Computed values

Formula & Case & Theory & Remark & PE at 27.65 fs, referenced to the perfect lattice [eV] & PE at 42.01 fs, referenced to the perfect lattice [eV] & PE at 63.47 fs, referenced to the perfect lattice [eV] & PE at 92.6 fs, referenced to the perfect lattice [eV] & PE at 140.19 fs, referenced to the perfect lattice [eV] & PE at 210.32 fs, referenced to the perfect lattice [eV] \\
\hline
N$_2$OSi$_2$ & recoiling O atom, sinoite structure, axes c < b < a, bonded to 2 Si, 200-atom cell at 0 K, kicked about 3° off the line of one of its bonds, towards that neighbour, 3° from pointing at a bonded neighbour, 84° from the c axis, on a line that passes 0.1 Å from the Si atom 1.6 Å ahead, one trajectory after a recoil of 51.4 eV & r2SCAN molecular dynamics & the pseudopotentials are a few % off in the closest collision & 21.41 & 34.81 & 39.57 & 39.75 & 35.35 & 32.78 \\